Computed values

At the PBEsol+DMFT level, a (010)-oriented Ti₅V₃C₂N₂ surface in Cm (3.4-Å-thick slab) shows a largest screened d-shell local moment in the paramagnetic phase of 0.663 μB, a maximum equal-time d-shell moment of 1.993 μB and a quasiparticle mass enhancement factor m*/mb of 1.335.